Calculated properties

Q: What does B3LYP give for the lanthanum yttrium oxide LaYO3 (P3m1, No. 156)?
A: The calculated band gap is 5.93 eV.